| compound | space group | system | theory | theoretical bandgap [eV] |
|---|---|---|---|---|
| In4Sr2Ba3(10-11) slab | P-3m1 | 18.4 Å thick | DFT-PBEsol | 0.0 |
| Sn2CdPb2S5(11-20) slab | R-3m | 8.1 Å thick | hybrid DFT (HSE06) | 1.8 |
| Zn2MgF6 | P-31m | - | DFT-PBEsol | 4.4 |
| AlZn4 | R-3m | - | hybrid DFT (HSE06) | 0.0 |
| Ge3As2Sb | C2/m | - | DFT (r2SCAN) | 0.4 |
| Nb5Ta4 | P-3m1 | - | hybrid DFT (HSE06) | 0.0 |
| Al4NP3 | R3m | - | hybrid DFT (HSE06) | 1.2 |
| ordered Cd0.4Zn0.6S0.4Se0.6(100) slab | Imm2 | 8.0 Å thick | HISS | 3.0 |